Compound  Symmetry  System  Method  Volume [Å³/atom]
MoRu₄Co  #146  biaxial ε∥ = +1.6%, (0001) plane  HSE  13.3